First-principles data

Crystal & Case & Method & Remark & Reaction barrier, largest energy increase from a minimum to a saddle [eV] \\
\hline
amorphous SiO$_2$ with 4.1 OH/nm² & reaction O-H* + (O)2InMe* → (O)3In* + CH4 (later ligand exchange; following O-H* + InMe3 → O-InMe2* + CH4 and then O-H* + O-InMe2* → (O)2InMe* + CH4; the grafted In is bonded to two O of the surface), 1.45 nm² cell & HSE06-D3(BJ)//r²SCAN+rVV10 & r2SCAN+rVV10 missed its lab check on barriers; may be largely strain; one patch of a glass that a learned potential made & 1.50 \\